Simulation summary

| Crystal | Space group | Method | Result |
|---|---|---|---|
| InAlPAs | P3m1 | DFT-PBE | cell length a 4.108 Å; cell length c 6.804 Å; density ρ 4.137 g cm⁻³; mean NN distance 2.500 Å; mean nearest-neighbour (NN) distance of aluminum for a coordination number of 4 2.471 Å |
| CdZnSSe | Pmc21, no. 26 | DFT-PBEsol | cell length a 3.994 Å; lattice parameter b 7.043 Å; cell length c 6.668 Å |